Calculated properties

With r2SCAN+U, we obtain for ULi₂F₆ (space group P3̄1m) a total magnetic moment per atom of 0.22 μ_B/atom. Calculations on Cs4(O2)F3 (space group C2/c) with r2SCAN+rVV10 yield a total magnetic moment per atom of 0.11 μ_B/atom. Calculations on Ir₃Cr₂V (space group Cmmm) with DFT-r2SCAN yield a total magnetic moment per atom of 0.00 μ_B/atom. Calculations on LaFe4Si4 (space group I4/m) with DFT-r2SCAN yield a total magnetic moment per atom of 0.00 μ_B/atom.